DFT results

PBEsol + Landauer transport predicts that the Si-rich antiphase boundary on (0 0 1) with displacement vector 1/3[0 0 1] in C11b MoSi2 (remark: the same calculation in r2SCAN missed its lab check on pure metals' clean boundaries; sensitive to the cell, as the crystal has few channels) has an area-normalized resistance of 2.59 fΩ m², a R̄ of 26.5 % and a Landauer conductance per unit cross-sectional area of 0.1024 ×10¹⁵ S/m².
RPBE on r2SCAN geometries predicts that Pt impurity in hexagonal TaSi$_{2}$ (tantalum disilicide) [No. 180] (rich conditions defined by equilibrium with the elemental solids or by vacancy formation energies falling to zero, other intermetallic or compound phases disregarded) (remark: the same calculation in r2SCAN missed its lab check) has an activation energy for Si-vacancy-mediated diffusion at equilibrium under Ta-rich conditions, referenced to the most stable site of 2.00 eV and a Si-rich equilibrium activation enthalpy of diffusion via V_Si, with its most stable site as the zero of energy of 2.67 eV.